At the HSE06-D3(BJ)//r2SCAN+rVV10 with a CCSD(T) cluster correction level, the reaction O-Ge(OEt)3* + H2O → O-Ge(OH)(OEt)2* + EtOH (co-reactant's ligand exchange; following O-H* + Ge(OEt)4 → O-Ge(OEt)3* + EtOH; the grafted Ge is bonded to one O of the surface) on α-cristobalite SiO2(101) with a single-silanol surface concentration of 4.9 × 10¹⁴ cm⁻² (A_cell = 1.63 nm²) (remark: not checked against measurements) shows a reactant Ead (negative for exothermic adsorption) of -0.74 eV, an E(separated products) − E(separated reactants) of 0.39 eV, a relative energy of the adsorbed product state before desorption (separated reactants = 0) of -0.45 eV and a ΔE_des (gaseous product) of 0.85 eV. According to r2SCAN+rVV10, the etch step (*Ge)(*GeH)Ge(OH)2 + H2O(g) → (*GeH)Ge(OH)3 + *GeH (H2O breaking the Ge-Ge back bond; once the site has reacted with 1 H2O) on Ge(110) surface with each topmost Ge atom bonded to one H atom (A_cell = 1.36 nm²) (remark: not checked against measurements) has an initial-state adsorption energy Ead (negative for binding) of -0.48 eV and an E_rxn (product minus isolated reactants) of -0.39 eV. At the HSE06-D3(BJ)//r2SCAN+rVV10 level, the etch step (*N)2(*NH)GeF + HCl(g) → (*N)2GeClF···*NH2 (HCl adding across the Ge-N back bond (to *NH); Ge in place of the reacting Si atom) on β-Si3N4(0001) slab capped with 6.0 NH2/nm² and 6.0 NH/nm² (A_cell = 1.50 nm²) (remark: not checked against measurements; a proton is already shared or passed in the adsorbed state) shows an initial-state adsorption energy Ead (negative for binding) of -1.11 eV. At the rev-vdW-DF2//r2SCAN+rVV10 level, the reaction Al(CH3)3(g) → Al(CH3)2* + CH3* (dissociative adsorption; Al(CH3)2 goes to the Si rest atom and CH3 to the Si adatom) at an adatom and the nearest rest atom (bare Si and bare Si) on clean Si(111)-2×2 with adatoms (1.54 nm² cell) (remark: not checked against measurements) shows a pre-reaction adsorption energy, negative when bound of -1.07 eV and an energy change on going from the separated reactants to the product of -2.10 eV. At the ωB97M-V//r2SCAN+rVV10 level, the ligand transfer F* + SiCl(CH3)3 → Cl* + SiF(CH3)3, which hands Cl to a top Al atom (originally bonded to 2 O and 2 F) on amorphous Al2O3 with 7.2 F per nm² (1.11 nm² cell) (remark: not checked against measurements; one patch of a glass that a learned potential made; the surface is metastable, as it has a lower form) shows a binding energy of the reactant on the surface before reaction (negative if bound) of -0.87 eV, an E_rxn, isolated reactants to isolated products of -0.17 eV, a reaction energy with products still adsorbed, relative to the separated reactants of -0.63 eV and an E_des(product) of 0.45 eV.